DFT results

According to RPBE//rev-vdW-DF2, the reaction SiN(C(CH3)(NCH(CH3)2))(CH(CH3)2)* → iPr-amd* + Si* on Si-terminated CoSi2(111) (iPr-amd: N,N'-diisopropylacetamidinate) (remark: not checked against measurements) has a reaction energy E_rxn, non-interacting separate adsorbates of 1.13 eV. According to rev-vdW-DF2//r²SCAN+rVV10, the reaction BH2* → BH* + H* (decomposition of an adsorbed fragment; the group's H moves to a surface Si atom that is three or more bonds from its site, and its B atom bonds to a surface Si atom that is two bonds from its site) at the two atoms of one dimer (Si-BH2 and Si-H) on otherwise bare Si(001)-(2×1) with one Ge atom immediately beneath the site (in-plane supercell area 2.36 nm²) (remark: not checked against measurements; the path was followed in a higher electronic state; the surface rearranged as it relaxed) has a reaction energy ΔE of -0.27 eV. According to r²SCAN+rVV10//rev-vdW-DF2, the reaction cyclo[CH(SiI2)CHCHCHCH]* → (Cp)* + SiI2* on Si-terminated TiSi(210) (axes b < c < a) (remark: not checked against measurements; a bond is so stretched that an adsorbate may be little more than its pieces) has a reaction energy E_rxn, non-interacting separate adsorbates of -0.31 eV. At the rev-vdW-DF2 level, the reaction Mo((CH3)3CN)2(N(CH3)2)2* + H* → Mo((CH3)3CN)2(N(CH3)2)* + HN(CH3)2* on Mo(110) (remark: this method puts whole depositions too far uphill) shows a reaction energy E_rxn, non-interacting separate adsorbates of -0.30 eV. According to RPBE//rev-vdW-DF2, the reaction cyclo[CH(O)CH2CHCHCHCHCH2CH]* → cyclo[C(O)CH2CHCHCHCHCH2CH]* + H* on Cu(111) (remark: not checked against measurements) has a reaction energy E_rxn, non-interacting separate adsorbates of -0.31 eV. According to rev-vdW-DF2, the reaction Rh(cod)(Cp)* + O* → Rh(cyclo[CH2CH2CHCHCH2CHCHCH])(Cp)* + OH* on Rh(111) (cod: 1,5-cyclooctadiene) (remark: this method puts whole depositions too far uphill; a bond is so stretched that an adsorbate may be little more than its pieces) has a reaction energy E_rxn, non-interacting separate adsorbates of -1.27 eV. According to rev-vdW-DF2//r²SCAN+rVV10, the reaction N-H* + Ru(tmm)(CO)3 → N-Ru(CO)3(tmm·H)* (Ru(tmm)(CO)3 = tricarbonyl(trimethylenemethane)ruthenium) at a full inhibitor layer of acetylacetone (enol) (bound by Hacac + NH2* → C5H7O2* + NH3; 3.4 per nm²), less one molecule per cell, on a-Si3N4 with 4.3 NH2/nm² and 4.3 NH/nm² (in-plane cell area 1.16 nm²) (remark: not checked against measurements; its edge-sharing tetrahedra may be unusually reactive; one patch of a glass that a learned potential made; other bonds change too; the slab has a lower form) has a reaction energy with the products still adsorbed, referenced to the separated reactants of 0.99 eV. At the r²SCAN+rVV10 level, the reaction Hf-N + HF → Hf-F + H-N of one molecule with one Hf-N bond in vitreous Hf2Si2O5N2 (one site picked for a low-lying TS, d(Hf–N) = 2.21 Å, attacked Hf bound to 3 O + 4 N, leaving N to 2 Si + 2 Hf, ∠Hf–N–X = 94°, 94°, 142°) (remark: this method missed its lab check on reaction energies; a learned potential made the glass; other bonds change too; the search is unsure in glasses with a metal; the molecule splits at another bond first; the attacked bond doesn't fully break) shows an energy of reaction from the separated gas molecule and glass, negative when energetically favored of -1.43 eV. According to optB88-vdW//rev-vdW-DF2, the reaction Ir(acac)* + H* → Ir* + Hacac* on Si-terminated IrSi(011) (axes b < a < c) (Hacac: acetylacetone (enol), acac: acetylacetonate) (remark: this method puts whole depositions too far uphill) has a reaction energy E_rxn, non-interacting separate adsorbates of 0.62 eV. According to r²SCAN+rVV10, the reaction Mo(C6H6)2 → Mo(C6H6)* + C6H6 on methylated amorphous SiO2 as a model for SiOCH, with 2.8 Si–CH3 nm⁻² and 1.4 OH nm⁻² (in-plane cell area 1.45 nm²) (remark: not checked against measurements; a structure isn't fully relaxed; one patch of a glass that a learned potential made; the slab may have a lower form) has a reaction energy including product desorption, relative to the separated reactants of 2.16 eV. According to PBE0-D3(BJ) on r²SCAN+rVV10 geometries, the reaction Si-O + NH3 → Si-NH2 + H-O of one molecule with one Si-O bond in organosilicate glass (SiCOH) with two methyl groups to three Si (modelled as Si27C18O45H54) (lowest found in a search over such bonds) (remark: the same calculation in r2SCAN+rVV10 missed its lab check on reaction energies; the glass is a bond-switching model) has an energy of reaction from the separated gas molecule and glass, negative when energetically favored of 0.05 eV. At the HSE06-D3(BJ)//r²SCAN+rVV10 level, the reaction O-H* + O-Hf(NMe2)3* → (O)2Hf(NMe2)2* + HNMe2 (later ligand exchange; following O-H* + Hf(NMe2)4 → O-Hf(NMe2)3* + HNMe2; the grafted Hf is bonded to two O and one OH of the surface) on monoclinic ZrO2(001) with a bridging hydroxyl coverage of 7.5 OH/nm² (in-plane supercell area 1.07 nm²) (remark: not checked against measurements; other bonds change too) shows a ΔE_rxn (separated products) of 0.82 eV, a reaction energy with products still adsorbed of -0.23 eV and a desorption energy of the gas-phase product of 1.05 eV. According to rev-vdW-DF2, the H-transfer step from adsorbed CHCCHC to the Ru(10-15) surface, CHCCHC* → CCHCC* + H* (remark: not checked against measurements) has a reaction energy E_rxn, non-interacting separate adsorbates of -0.07 eV. According to rev-vdW-DF2//r²SCAN+rVV10, the reaction OH* + BuSH → SBu* + H2O (BuSH = butanethiol) on wurtzite ZnO(0001) surface hydroxylated with 5.6 OH/nm² at bridging sites (in-plane cell area 1.08 nm²) (remark: not checked against measurements; the polar slab has an unscreened field) has a reaction energy with the products still adsorbed, referenced to the separated reactants of -1.78 eV, a reaction energy including product desorption, relative to the separated reactants of -0.61 eV, a reaction energy from the separated reactants to the separated products, with the surface annealed of -0.83 eV and an E_des of the gaseous product of 1.18 eV. According to optB88-vdW//rev-vdW-DF2, the reaction Mo(CH3NCH2)* → Mo* + CH3NCH2* on Si-terminated hexagonal MoSi2(10-11) (remark: this method puts whole depositions too far uphill) has a reaction energy E_rxn, non-interacting separate adsorbates of 0.06 eV. According to optB88-vdW//rev-vdW-DF2, the reaction HBr* → Br* + H* on Si-terminated C54-TiSi2(111) precovered with 8.8 Br per nm² (slab cell with a surface area of 1.36 nm²) (remark: not checked against measurements; the surface itself rearranges; an adsorbed state may be short-lived; the layer has a lower arrangement that the search missed; the search may have missed a lower arrangement of the layer; may include a further rebuilding of the surface; the layer is metastable) has a reaction energy E_rxn, non-interacting separate adsorbates of -1.08 eV.